Simulation summary

Formula  System  Functional  Remark  Shift of the vacuum level from the unmodified surface, relative to the potential deep in the slab [eV]
m-ZrO2(-111) with 4.5 bridging OH nm⁻², after Br substitution of 4.5 OH nm⁻²  1.33 nm² cell  r²SCAN+rVV10  -  1.67
rearranged form of α-cristobalite SiO2(101) with NH2, after replacing 1.2 NH2 per nm² by Cl  1.63 nm² cell  RPBE//r²SCAN+rVV10  the surface is metastable, as it has a lower form  0.65
OH-bearing a-Al2O3 + 3.6 HF(ads)/nm² in a rearranged geometry  1.11 nm² cell  r²SCAN+rVV10  a rebuilt layer, which a real surface needn't reach; one patch of a glass that a learned potential made  0.20
hydroxylated rutile SnO2(110), with 4.7 terminal OH and 4.7 bridging OH per nm², after replacing 4.7 OH per nm² by F  1.29 nm² cell  HSE06//r²SCAN+rVV10  sensitive to the slab's thickness  1.16
F-containing amorphous HfO2 (restructured, HF uptake of 0.8 molecules nm⁻²)  1.20 nm² cell  RPBE//r²SCAN+rVV10  one patch of a glass that a learned potential made  -0.24
originally adsorbate-free Si(111) in the (2×2) adatom/rest-atom reconstruction, with 7.8 H nm⁻² added by adsorption  1.53 nm² cell  RPBE//r²SCAN+rVV10  a rebuilt layer, which a real surface needn't reach; r2SCAN+rVV10 missed its lab check on level shifts  -0.22
hydroxylated bixbyite In2O3(111) with a bridging OH coverage of 3.4 per nm², in which 1.1 OH per nm² have been replaced by Br  1.78 nm² cell  r²SCAN+rVV10  -  0.72
initially clean rutile TiO2(110) with 5.2 O atoms per nm² each replaced by 2 Cl atoms  1.15 nm² cell  r²SCAN+rVV10  a rebuilt layer, which a real surface needn't reach; sensitive to the slab's thickness  1.10
β-Si3N4(0001) with surface densities of 6.0 nm⁻² OH and 6.0 nm⁻² NH, following replacement of 2.0 nm⁻² OH with Cl  1.50 nm² cell  HSE06//r²SCAN+rVV10  the starting surface has a lower form  -0.11
AlN(10-10) from a bare start, with 3.2 N per nm² substituted, each by 3 F  0.93 nm² cell  rev-vdW-DF2//r²SCAN+rVV10  -  3.38
slab of GaN(0001) passivated with OH on ¾ of its uppermost Ga atoms and H2O on the remaining ¼, after one-for-one replacement of OH by Cl to a coverage of 1.0 Cl/nm²  1.05 nm² cell  rev-vdW-DF2//r²SCAN+rVV10  the polar slab has an unscreened field; the starting surface has a lower form  0.12
Si0.5Ge0.5(100)-(2×1), with one H on each dimer atom, after replacing 1.6 H per nm² by Cl  1.23 nm² cell  HSE06//r²SCAN+rVV10  one random arrangement of the alloy; r2SCAN+rVV10 missed its lab check on level shifts  0.39
H-adsorbed InP(110) (θ = 5.4 H/nm², initially adsorbate-free surface)  1.47 nm² cell  rev-vdW-DF2//r²SCAN+rVV10  r2SCAN+rVV10 missed its lab check on level shifts  -0.29
rearranged, fluorinated (10-10) surface of wurtzite ZnO with fluorine on it, after exchange of 4.5 oxygen atoms per square nanometer for 2 F each  1.34 nm² cell  r²SCAN+rVV10  a rebuilt layer, which a real surface needn't reach  -0.16
bare buckled-dimer Ge(100), p(2×2) cell, following HCl adsorption to 6.3 × 10¹⁴ molecules cm⁻²  1.28 nm² cell  r²SCAN+rVV10  a rebuilt layer, which a real surface needn't reach; this method missed its lab check on level shifts  0.98
Cl-adsorbed GaAs(110) (θ = 13.3 Cl/nm², initially adsorbate-free surface)  1.35 nm² cell  rev-vdW-DF2//r²SCAN+rVV10  a rebuilt layer, which a real surface needn't reach; r2SCAN+rVV10 missed its lab check on level shifts  1.87
restructured amorphous InGaZnO4 bearing OH groups, of which 6.9 per nm² have been replaced with fluorine  1.16 nm² cell  r²SCAN+rVV10  one patch of a glass that a learned potential made  1.74
MgO(100) (initially clean) + 2.8 HCl(ads) per nm²  1.41 nm² cell  r²SCAN+rVV10  a rebuilt layer, which a real surface needn't reach  1.62